Computed values

Task: estimate the r2SCAN+rVV10 result for Rb2CuTaS4 in Fddd, #70 (remark: without LO-TO splitting).
Answer: top zone-centre optical mode 439 cm^-1

Q: What does DFT-r2SCAN give for CsHg(NO3)Cl2 in P63/mmc (remark: without LO-TO splitting)?
A: The top zone-centre optical mode is 1350 cm^-1.